With the study of adsorption in HSE06 (starting from r²SCAN's structures), we obtain for a (001)-oriented surface of Ni5CuZn2N (space group P4/mmm, #123) a N adsorption energy (HSE06) of -0.96 eV, an O adsorption energy (HSE06) of -0.36 eV and an E_ads(N) − E_ads(O) (HSE06) of -0.60 eV.
With the study of adsorption in HSE06 (starting from r²SCAN's structures), we obtain for a (001)-oriented surface of Zr32BC24N7 (space group P4/mmm, #123) a N adsorption energy (HSE06) of -0.96 eV and an E_ads(H) − E_ads(N) (HSE06) of 0.38 eV.
Calculations on a (100)-oriented surface of MgMo9Zn7Al18Ge (space group P1, #1) with the study of adsorption in HSE06 (starting from r²SCAN's structures) yield a N adsorption energy (HSE06) of -1.67 eV.
With the study of adsorption in HSE06 (starting from r²SCAN's structures), we obtain for a (102)-oriented surface of ordered ZrGe0.5Si1.5 (space group Amm2, #38) (remark: on one of two sides that nearly tie) a N adsorption energy (HSE06) of -0.97 eV and an E_ads(H) − E_ads(N) (HSE06) of 0.37 eV.
Calculations on the (101) surface of Zr4GaSi7 (space group Imm2) with the study of adsorption in HSE06 (starting from r²SCAN's structures) yield a N adsorption energy (HSE06) of -1.17 eV.